Computed values

We ran r2SCAN ΔSCF on r2SCAN+rVV10 geometries on a C atom (in CH3Al; bonded to 3 H and Al) of the adsorbed product of the step O-H* + O-AlMe2* → (O)2AlMe* + CH4 (earlier: AlMe3 monomer binds at O-H and loses Me as CH4) on hydroxylated hexagonal La2O3(0001), with 10.0 OH per nm² (coverage 0.83 per nm²) (remark: not checked against measurements; one of several forms of this termination; the surface is metastable, as it has a lower form; the product may have lower forms) and found that its initial-state part of the C 1s shift (relative to C bonded to 3 H and Al in gaseous AlMe3) is -1.31 eV.
We ran r2SCAN ΔSCF on r2SCAN+rVV10 geometries on a C atom (in C4H12NSi; bonded to 2 H, N and C; one of 2 alike) of the adsorbed product of the step SiH2(NEt2)2 → SiH2(NEt2)* + NEt2* on clean (100) surface of TiN (coverage 0.86 × 10¹⁴ cm⁻²) (remark: not checked against measurements; the program warned about the relaxation's electronic state; the product may have lower forms) and found that its initial-state part of the C 1s shift (relative to C bonded to 2 H, N and C in gaseous SiH2(NEt2)2, after adding the adsorbate-free surface's work function) is 0.40 eV.
We ran r2SCAN ΔSCF on r2SCAN+rVV10 geometries on a C atom (in C4H10O2Sb; bonded to 3 H and C; one of 2 alike) of the adsorbed product of the step O-H* + Sb(OEt)3 → O-Sb(OEt)2* + EtOH on hydroxylated (0001) surface of α-Al2O3 with a bridging OH density of 15.3 nm⁻² (coverage 0.73 × 10¹⁴ cm⁻²) (remark: not checked against measurements; the product may have lower forms) and found that its initial-state part of the C 1s shift (relative to C bonded to 3 H and C in gaseous Sb(OEt)3) is -0.42 eV.
When a C atom (bonded to 1 C at 1.50 Å and 3 Si at 1.92 to 1.98 Å; bonded to the added C; 1.4 Å into the 4H-SiC from the interface) at C on Si's site (charge +1; spin moment 1 μB; 2.3 Å into the 4H-SiC from the interface) in a stack of SiO2 on 4H-SiC(1-100) is calculated with PBEsol ΔSCF on HSE06 geometries (remark: atoms' shifts narrowly missed their lab check; one small model of the interface), the initial-state part of the C 1s shift (relative to the mean line inside the 4H-SiC without the defect) is 1.43 eV and the final-state (screening) part of the C 1s shift (relative to the mean line inside the 4H-SiC without the defect) is -0.06 eV.
We ran r2SCAN ΔSCF on r2SCAN+rVV10 geometries on a C atom (bonded to 3 C) of intact adsorbed Pt(MeCp)Me3 on Ru(0001) with a quarter monolayer of atomic oxygen adsorbed at hcp hollows in a (2×2) arrangement (coverage 0.99 × 10¹⁴ cm⁻²) (remark: not checked against measurements; partly dissociated, with a bond stretched by over 18%) and found that its initial-state part of the C 1s shift (relative to C bonded to 3 C and Pt in gaseous Pt(MeCp)Me3, after adding the adsorbate-free surface's work function) is 0.48 eV and its final-state (screening) part of the C 1s shift (relative to C bonded to 3 C and Pt in gaseous Pt(MeCp)Me3, after adding the adsorbate-free surface's work function) is -2.28 eV.